When 2H-GaAs (at 0.5 GPa) is calculated with PBE (remark: doubtful: the gap is so narrow that the bands may be inverted), the m_h* (harmonic average over directions) is 0.045 mₑ. Experiment gives GaAs (F-43m) at ambient pressure a hole mass of 0.45 m_e (300 K). We ran GLLB-SC on Mg4GeSiO8 (P3m1) (+1.6% uniaxial strain along [0001]) and found that its m_h* (harmonic average over directions) is 7.197 mₑ. When Au1 O7 Sb1 V2 (#5) (+3% biaxial strain in the (001) plane) is calculated with LDA+U (remark: doubtful), the m_h* (harmonic average over directions) is 1.781 mₑ. We ran PBE on Ge6 Si5 Sn1 (#6) (remark: doubtful: the gap is so narrow that the bands may be inverted) and found that its m_h* (harmonic average over directions) is 0.103 mₑ. When double perovskite Cs2AgAsCl6 (Fm-3m) is calculated with WC, the m_h* (harmonic average over directions) is 0.441 mₑ. When ordered Sn₀.₇₅Si₀.₂₅O₂ (#65) is calculated with PBE+D3(BJ), the m_h* (harmonic average over directions) is 1.727 mₑ. We ran LDA on Al3 Ga2 In1 N6 (#8) (remark: doubtful) and found that its m_h* (harmonic average over directions) is 0.731 mₑ. We ran BLYP on Ga1 Na1 Se2 (#140) and found that its m_h* (harmonic average over directions) is 0.629 mₑ.